Computed values

formula	case	method	remark	decadic logarithm of the rate per available site in 1/s, from the gas phase over the barrier, at 1 Torr and 100 °C	decadic logarithm of the rate per available site in 1/s, from the gas phase over the barrier, at 1 Torr and 200 °C	decadic logarithm of the rate per available site in 1/s, from the gas phase over the barrier, at 1 Torr and 300 °C	decadic logarithm of the rate per available site in 1/s, from the gas phase over the barrier, at 1 Torr and 400 °C	log10 k (s⁻¹) for barrier crossing from the adsorbed state, 100 °C	log10 k (s⁻¹) for barrier crossing from the adsorbed state, 200 °C
hydroxylated rutile SnO2(110) with terminal OH at 4.7 nm⁻² and bridging OH at 4.7 nm⁻²	reaction O-GaCl2* + H2O → O-GaCl(OH)* + HCl (co-reactant's ligand exchange; following O-H* + GaCl3 → O-GaCl2* + HCl; the grafted Ga is bonded to one O and one OH of the surface), 1.29 nm² supercell	transition-state theory on r²SCAN+rVV10	this method missed its lab check on barriers; sensitive to the slab's thickness; the products lie above the transition state	1.1	1.4	1.5	1.6	1.8	4.1